Crystal; Symmetry; System; Functional; Remark; S–O nearest-neighbour bond length for charge +3 [Å]; Distance of the S atom from the lattice site, charge +3 [Å]
ordered Mg0.5Zn0.5O; Pmc2_1, No. 26; S_O defect, chemically ordered alloy, host site 2a with 2 Mg/2 Zn coordination, d_avg = 1.98 Å; DFT-r2SCAN; this charge state isn't settled; 1.65; 0.46